Formula; Case; Method; Remark; Ga 2p EB(defective) − EB(pristine) in the initial-state picture for an atom 4.7 Å from the defect centre [eV]
GaN; magnesium at the gallium position neighboring the beryllium interstitial, charge +1; r2SCAN meta-GGA; such values missed their lab check, which had only other elements; 0.74